Simulation summary

Te12TiZr3 (space group Cm) was studied in LDA (remark: doubtful: it includes the strain energy of another functional's geometry), where its enthalpy of mixing ΔH_mix from the P21/m end members ZrTe3 and TiTe3 equals 6.571 meV/atom. Te6TiZr (space group P-1) was studied in r2SCAN (remark: doubtful: it includes the strain energy of another functional's geometry), where its enthalpy of mixing ΔH_mix from the P21/m end members ZrTe3 and TiTe3 equals 9.020 meV/atom.